Task: estimate the ωB97X-D3(BJ) result for the transition state of the gas-phase ligand exchange CoCp(CO)2 + AlH3 → CoH(CO)2 + AlH2Cp (step 2 of 2 on the singlet surface).
Answer: Co-C distance (bond that the reaction breaks) 2.24 Å, Co-C Mayer bond order (bond that the reaction breaks) 0.72, Al-H distance (bond that the reaction breaks) 1.74 Å, Al-H Mayer bond order (bond that the reaction breaks) 0.42, Co-H distance (bond that the reaction forms) 1.58 Å and Co-H Mayer bond order (bond that the reaction forms) 0.50

Task: estimate the ωB97X-D3(BJ) result for gaseous Co(CO)(NO) (name: carbonyl(nitrosyl)cobalt).
Answer: Co-C distance 1.799 Å, Co-N distance 1.720 Å and C-Co-N angle 134 degrees

Q: What does PBE0-D3(BJ) give for gaseous Co(CO)2(NO)(N2)?
A: The Co-C distance (centre to ligand) is 1.811 Å, the shortest Co-N distance (centre to ligand) is 1.673 Å, the longest Co-N distance (centre to ligand) is 1.913 Å, the intrinsic atomic orbital charge on the central Co is 0.71 e and the Bader charge on the central Co is 0.78 e.

Q: What does ωB97X-D3(BJ) give for the transition state of the gas-phase protolysis CoCp2 + HI → CoCpI + CpH (doublet path, step 1 of 2)?
A: The Co-C distance (bond that the reaction breaks) is 2.07 Å, the Co-C Mayer bond order (bond that the reaction breaks) is 2.16, the H-I distance (bond that the reaction breaks) is 1.99 Å, the H-I Mayer bond order (bond that the reaction breaks) is 0.52, the Co-I distance (bond that the reaction forms) is 4.00 Å and the Co-I Mayer bond order (bond that the reaction forms) is 0.07.

Q: What does ωB97X-D3(BJ) give for the transition state of the gas-phase reaction CoCp(CO)2 + SiH(NH2)3 → CoH(CO)2 + Si(NH2)3(cyclo[CHCHCHCHCH]) (triplet path; second reactant: a molecular model of a hydride on nitride; surface modeled: silicon nitride) (remark: another of the model's groups binds in the highest saddle, which may lie too low)?
A: The Co-C distance (breaking bond) is 2.34 Å, the Co-C Mayer bond order (breaking bond) is 0.55, the Si-H distance (breaking bond) is 1.57 Å, the Si-H Mayer bond order (breaking bond) is 0.68, the Co-H distance (forming bond) is 1.82 Å and the Co-H Mayer bond order (forming bond) is 0.27.

Task: estimate the ωB97X-D3(BJ) result for the gas-phase ligand exchange Co(CH2CHCH2)(CO)3 + AlH3 → CoH(CO)3 + AlH2(CH2CHCH2).
Answer: Co-C distance (reacting bond in the first reactant) 1.99 Å, Co-C Mayer bond order (reacting bond in the first reactant) 1.93, Hirshfeld charge on the Co in the first reactant -0.02 e, Al-H distance (reacting bond in the second reactant) 1.59 Å, Al-H Mayer bond order (reacting bond in the second reactant) 0.95 and Hirshfeld charge on the Al in the second reactant 0.49 e

Q: What does ωB97X-V give for the transition state for gas-phase ligand exchange between Co(CH2CHCH2)(CO)3 and AlCl3 to give CoCl(CO)3 and Al(CH2CHCH2)Cl2 (step 1 of 2 on the singlet surface)?
A: The Co-C distance (bond that the reaction breaks) is 2.12 Å, the Co-C Mayer bond order (bond that the reaction breaks) is 1.23, the Al-Cl distance (bond that the reaction breaks) is 2.15 Å, the Al-Cl Mayer bond order (bond that the reaction breaks) is 1.03, the Co-Cl distance (bond that the reaction forms) is 3.43 Å and the Co-Cl Mayer bond order (bond that the reaction forms) is 0.07.

Q: What does ωB97X-D3(BJ) give for the reactant complex (RC) for the ligand-exchange reaction Co(CH2CHCH2)(CO)3 + AlH3 → CoH(CO)3 + AlH2(CH2CHCH2) in the gas phase (2S+1 = 1)?
A: The Co-C distance (bond that the reaction breaks) is 2.01 Å, the Co-C Mayer bond order (bond that the reaction breaks) is 1.94, the Al-H distance (bond that the reaction breaks) is 1.60 Å, the Al-H Mayer bond order (bond that the reaction breaks) is 0.93, the Co-H distance (bond that the reaction forms) is 3.35 Å and the Co-H Mayer bond order (bond that the reaction forms) is 0.00.

Task: estimate the ωB97X-D3(BJ) result for an intermediate of the gas-phase protolysis CoCp2 + HI → CoCpI + CpH (doublet, whose only reacting bonds are the old Co-C and the new H-C).
Answer: Co-C distance (bond that the reaction breaks) 2.07 Å, Co-C Mayer bond order (bond that the reaction breaks) 2.10, H-I distance (bond that the reaction breaks) 2.34 Å, H-I Mayer bond order (bond that the reaction breaks) 0.31, Co-I distance (bond that the reaction forms) 4.16 Å and Co-I Mayer bond order (bond that the reaction forms) 0.06

Task: estimate the PBE0-D3(BJ) result for gaseous Co2(CO)8.
Answer: Co-C distance (centre to ligand) 1.768 Å, intrinsic atomic orbital charge on the central Co 0.57 e, Bader charge on the central Co 0.55 e and distance between the two central atoms 2.583 Å

Q: What does ωB97X-D3(BJ) give for gaseous Co(CO)2(NO)⁻ (doublet, anion of: dicarbonyl(nitrosyl)cobalt)?
A: The Co-C distance (center to ligand) is 1.757 Å, the Co-N distance is 1.711 Å, the C-Co-C angle is 100 degrees and the C-Co-N angle is 130 degrees.

Q: What does ωB97X-D3(BJ) give for the gas-phase silylation Co(CH2CHCH2)(CO)3 + SiH2Cl2 → Co(SiHCl2)(CO)3 + CH3CHCH2?
A: The Co-C distance (reacting bond in the first reactant) is 1.99 Å, the Co-C Mayer bond order (reacting bond in the first reactant) is 1.93, the Hirshfeld charge on the Co in the first reactant is -0.02 e, the H-Si distance (reacting bond in the second reactant) is 1.47 Å and the H-Si Mayer bond order (reacting bond in the second reactant) is 0.94.